| formula | case | functional | remark | result |
|---|---|---|---|---|
| (110) surface of molybdenum with a 2×1 superstructure of oxygen in threefold hollows at half-monolayer coverage | C atom (in C9H21O3Ti; bonded to 3 H and C; one of 6 alike) of reacted Ti(OiPr)4 (split into C9H21O3Ti (on Mo and O) and C3H7O (on Mo)), coverage 0.55 per nm² | RPBE ΔSCF on r²SCAN+rVV10 geometries | its lab check passed, but had no case like this; other products may be lower | C 1s binding energy (referenced to the Fermi level, calibrated to one measured line) 284.73 eV |
| pristine Rh(111) | C atom (bonded to 3 H and C; one of 3 alike) of intact adsorbed tBuNH2, coverage 1.01 per nm² | r²SCAN ΔSCF on r²SCAN+rVV10 geometries | its lab check passed, but had no case like this | C 1s binding energy (referenced to the Fermi level, calibrated to one measured line) 284.56 eV |
| hydroxylated w-ZnO(0001) with a bridging OH coverage of 5.6 nm⁻² | C atom (in C4H12InN2; bonded to 3 H and N; C-N 1.46 Å; one of 2 alike) of the adsorbed product of the step O-H* + In(NMe2)3 → O-In(NMe2)2* + HNMe2, coverage 0.92 per nm² | HSE06 ΔSCF on r²SCAN+rVV10 geometries | its lab check passed, but had no case like this; the slab has an unscreened polarization field; the slab's own field lowers the top's lines by roughly 0.2 eV against the substrate's; the product may have lower forms | C 1s binding energy (referenced to the vacuum level of the adsorbate-free surface, calibrated to one measured line) 288.78 eV |
| HfO2(-111) (monoclinic, hydroxylated, 2.3 terminal OH nm⁻² + 2.3 bridging OH nm⁻²) | C atom (in C6H15O3Ti; bonded to 3 H and C; one of 4 alike) of the adsorbed product of the step O-Ti(OiPr)3* + H2O → O-Ti(OH)(OiPr)2* + iPrOH (earlier: Ti(OiPr)4 binds at O-H and loses OiPr as iPrOH), coverage 0.76 per nm² | r²SCAN ΔSCF on r²SCAN+rVV10 geometries | its lab check passed, but had no case like this; the product may have lower forms | C 1s binding energy (referenced to the vacuum level of the adsorbate-free surface, calibrated to one measured line) 289.77 eV |